First-principles data

## an O vacancy in a stack of amorphous Al2O3 between W(110) electrodes with 6.2 more O per nm², 3.8 Å from the electrode's outer plane at interface 1, in the amorphous Al2O3, at a site bonded to 3 Al, 8.8×10¹³ per cm²
HSE06 results
remark: one site in one model; only metastable here
shortest cross-vacancy Al-Al distance: 3.12 Å

## O vacancy (V_O) in an MIM stack of amorphous Al2O3 with Ru(0001) electrodes, interface 2, a-Al2O3 side, 3.6 Å from the electrode's surface plane, site bonded to 3 Al, 10.5×10¹³ /cm²
r²SCAN results
remark: one site in one model
shortest cross-vacancy Al-Al distance: 2.64 Å